First-principles data

Calculations on AlNaHg₂As₂ (space group Ibam, no. 72) (on the lattice of K2NaAlAs2) with PBE+D3 yield a density of states N(E) averaged over approximately EF ± 0.4 eV of 0.368 states/eV per atom. Calculations on Ti₃Ba₃O₈ (space group C2/m, no. 12) with DFT (r2SCAN) yield a density of states N(E) averaged over approximately EF ± 0.4 eV of 0.339 states/eV per atom, a spin polarization near the Fermi level of 38.73 % and a maximum local spin moment of 0.550 Bohr magnetons. With DFT-PBE, we obtain for Ta2Nb5VN8 (space group P3m1) a density of states N(E) averaged over approximately EF ± 0.4 eV of 0.412 states/eV per atom. With DFT-PBEsol, we obtain for HfTa₅C₃Si₃ (space group Cm, no. 8) a density of states N(E) averaged over approximately EF ± 0.4 eV of 0.401 states/eV per atom. With DFT (LDA), we obtain for MnFeNi6 (space group P4/mmm) a density of states N(E) averaged over approximately EF ± 0.4 eV of 0.943 states/eV per atom, a spin polarization near the Fermi level of -16.74 % and a maximum local spin moment of 2.962 Bohr magnetons. With DFT-PBE, we obtain for GaFe₂O₄ (space group Imma, no. 74) (-2.4% biaxial strain in the (001) plane) (remark: doubtful) a density of states N(E) averaged over approximately EF ± 0.4 eV of 0.507 states/eV per atom and a spin polarization near the Fermi level of 4.48 %. Calculations on ZrW₃Se₄Te₄ (space group P3m1, no. 156) with DFT (LDA) yield a density of states N(E) averaged over approximately EF ± 0.4 eV of 0.283 states/eV per atom. Calculations on Sr3Ru2O7 (space group I4/mmm) with PW91 yield a density of states N(E) averaged over approximately EF ± 0.4 eV of 0.399 states/eV per atom, a spin polarization near the Fermi level of -27.19 % and a maximum local spin moment of 1.227 Bohr magnetons. Calculations on TeSe₃ (space group P4/mmm, no. 123) with WC yield a density of states N(E) averaged over approximately EF ± 0.4 eV of 0.575 states/eV per atom. With DFT-PBEsol, we obtain for Ti₆HfC₂N₅ (space group R3m, no. 160) a density of states N(E) averaged over approximately EF ± 0.4 eV of 0.328 states/eV per atom. Calculations on MoHf₃N₄ (space group Pmn2₁, no. 31) (+2.4% uniaxial strain along [001]) with DFT (LDA) yield a density of states N(E) averaged over approximately EF ± 0.4 eV of 0.394 states/eV per atom, an E(ε) − E(0) of 8.874 meV per atom and a longitudinal stress in uniaxial tension (+) or compression (−) of 10.68 GPa. Calculations on Pt₂Si (space group Pnnm, no. 58) with AM05 yield a density of states N(E) averaged over approximately EF ± 0.4 eV of 0.402 states/eV per atom.